DFT results

When a (111)-oriented surface of Cs2TaI6 (Fm-3m) (thickness t = 13.1 Å) is calculated with optPBE-vdW, the work function φ is 3.99 eV.